First-principles data

CsTi2Cl7 (P2/c) by r²SCAN -> magnetic moment per atom 0.0 μB/atom
FeCrCl2F4 (P4_2nm) by r²SCAN+U -> magnetic moment per atom 0.2 μB/atom
RbSrCl3 (Pnma) by r²SCAN -> magnetic moment per atom 0.0 μB/atom
Na2Ag2SnO4 (C2/m) by r²SCAN -> magnetic moment per atom 0.0 μB/atom